Mg5Pd6Bi intermetallic (space group Cmmm)
functional: r2SCAN
electrons per atom (filled shells, Pd 4d): 9.6
band centre from the Fermi level (filled shells, Pd 4d): -3.13 eV
electrons per atom (filled shells, Bi 6s): 1.8
band centre from the Fermi level (filled shells, Bi 6s): -11.46 eV
electrons per atom (filled shells, Bi 6p): 3.7
band centre from the Fermi level (filled shells, Bi 6p): -3.95 eV

ScNiPt6 intermetallic (space group P4/mmm)
functional: r2SCAN
energy of formation: -0.59 eV/atom

KCo2Cr3S8 (space group C2/m)
functional: r2SCAN
hole mass (at 9° from c): 3.0 m_e
hole mass (along b): 3.2 m_e
hole mass (at 9° from the normal to the bc plane): 6.8 m_e

Li2In2GeSe6 (space group Cc)
functional: HSE06
calculated band gap: 2.16 eV
measured: band gap = 2.3 eV

Li4AsF (space group Cmc21)
functional: r2SCAN
volume: 13.1 Å³/atom

SrCa5Mg2 intermetallic (space group Immm)
functional: r2SCAN
calculated band gap: 0.00 eV

Sb2O(SO4)(TeO3) (space group P-1)
functional: r2SCAN
mean electron mass: 2.10 m_e

manganese iron nitride Mn3FeN3 (space group P63/mmc)
functional: r2SCAN
net moment: 0.00 μB/atom

DyNiBi (space group F-43m)
functional: r2SCAN
volume: 22.1 Å³/atom

TlHoS2 (space group R-3m)
functional: r2SCAN+rVV10
mean Bader basin volume (Tl): 29.1 Å³
mean Bader basin volume (Ho): 15.2 Å³
mean Bader basin volume (S): 28.6 Å³

Sr5PdAg2 intermetallic (space group Pbam)
functional: r2SCAN
states at the Fermi level: 0.64 per eV per atom

potassium copper niobium selenide KCu2NbSe4 (space group Ama2)
functional: r2SCAN+rVV10 shifted to the HSE06 gap
refractive index at long wavelengths: 2.56
electronic permittivity: 6.58
refractive index at 589 nm: 2.88
birefringence at long wavelengths: 0.099
birefringence at 589 nm: 0.117
onset of direct absorption at 1 per μm: 2.45 eV

CrCuGa2 intermetallic (space group P4/mmm)
functional: r2SCAN
volume: 13.8 Å³/atom

C11H9N5S (space group P-1)
functional: r2SCAN+rVV10
electron mass (at 2° from [1−11]): 2.4 m_e
electron mass (at 10° from [110]): 48 m_e

yttrium indium oxide Y3InO6 (space group R-3)
functional: r2SCAN
mean Bader basin volume (Y): 13.0 Å³
mean Bader basin volume (In): 11.8 Å³
mean Bader basin volume (O): 15.7 Å³

rubidium uranium neptunium oxide Rb2U3NpO12 (space group C2/m)
functional: r2SCAN+U
energy of formation: -3.10 eV/atom